crystal & space group & theory & remark & computed minimum direct band gap [eV] \\
\hline
Cs$_4$Ge(P$_2$Se$_6$)$_2$ & Pca2$_1$ & B3LYP & it relaxed far from the starting structure & 2.74 \\